First-principles data

According to r2SCAN+rVV10, ordered GeSe0.875S0.125 in P-1 has an incompressibility of 29 GPa.
According to r2SCAN+rVV10, Ga2GeO5 in P-1 has an incompressibility of 161 GPa.
According to r2SCAN+rVV10, YWN2 in Pnma has an incompressibility of 250 GPa.
At the r2SCAN+rVV10 level, ordered In0.5Al0.5O in R-3m shows an incompressibility of 172 GPa.